Simulation summary

GGA-PBEsol predicts that MgCd3S3Se [P3m1] (+1.2% biaxial strain in the (0001) plane) (remark: doubtful) has a one-third of the trace of the high-frequency dielectric tensor of 5.935 and a static refractive index n(0) averaged over directions of 2.436.
MACE-MPA-0 (machine-learned potential) gives BaCa3P4As4 [Cm] a bulk elastic modulus of 45 GPa.